First-principles data

When a Si dangling bond (backed by two Si and one Ge, a model of the Pb1 centre) near the interface of SiO2 on Si0.75Ge0.25(001) strained to the silicon lattice (1.0 Å into the Si0.75Ge0.25 from interface 1, total charge +1, reaction: Si-F → bare Si + F in a nearby bond) is calculated with HISS (remark: one path at one site in one model; the bonds that change differ from those named; not checked against measurements), the energy of the transition state relative to the neutral passivated site alone and a hole at the valence-band edge of Si0.75Ge0.25 is 2.33 eV.